{"formula": "Ag2Sc(110) slab", "sg": "I4/mmm", "xc": "PET-MAD, on structures that it relaxed and DFT didn't", "remark": "on (110), O next to Sc, H to Ag and Sc", "dissociation barrier of adsorbed H2O (MLIP, on MLIP-relaxed structures) [eV]": 0.58, "transition-state energy for H2O dissociation (MLIP energies and geometries) [eV]": -0.52, "dissociative adsorption energy of H2O with fragments on neighboring sites, relaxed and evaluated with a machine-learned potential [eV]": -1.76}